Computed values

Q: What does PBE+D3(BJ) give for Se3Cl2 [P21/c] (remark: doubtful)?
A: The m$_e$* is 0.95 m_0.

Q: What does PET-OMat-S+D3(BJ) (machine-learned potential) give for GaAlSb$_2$ [R3m]?
A: The bulk modulus B$_0$ is 50 GPa.

Q: What does PBEsol give for Pt$_2$Ni$_2$SiGe$_3$ [Pm]?
A: The D(E) averaged from about 0.2 eV below to about 0.2 eV above E$_F$ is 0.347 states/eV per atom.

Task: estimate the PBEsol result for NaAgLi2H8N4 [C2] (+1.2% uniaxial strain along [001]).
Answer: direction-averaged hole mass m$_h$ (harmonic mean) 1.732 m_0, strain-induced change in total energy 0.008 meV per atom and axial stress under uniaxial loading (tensile positive) 0.270 GPa